Calculated properties

RPBE ΔSCF on r2SCAN+rVV10 geometries predicts that a surface Ti atom (bonded to 5 N, and to Cl of the adsorbate; 0.1 Å below the adsorbate-free surface's top heavy atom; one of 2 alike) beside intact adsorbed HfCp2Cl2 on clean (100) surface of TiN (coverage 0.86 per nm²) (remark: its lab check passed, but had no case like this; its calibration, in a metal, may not carry over) has a binding energy of the Ti 2p3/2 photoemission line (zero at the Fermi level, calibrated using one measured line) of 454.88 eV. PBEsol ΔSCF on r2SCAN+rVV10 geometries gives a Ti atom (in ClHOTi; bonded to O and Cl, and to 2 O of the surface) of the adsorbed product of the step (O)2TiCl2* + H2O → (O)2TiCl(OH)* + HCl (earlier: TiCl4 binds at O-H and loses Cl as HCl, then the grafted group loses Cl as HCl to another O-H) on hydroxylated anatase TiO2(001), with 4.7 terminal OH per nm² (coverage 0.78 per nm²) (remark: its lab check passed, but had no case like this; the real surface's full reconstruction is left out; its calibration, in a metal, may not carry over; the product may have lower forms; less sure for a transition metal in a compound) a Ti 2p3/2 core ionization energy (relative to the vacuum level of the surface with no adsorbate, calibrated using one experimental peak) of 462.64 eV.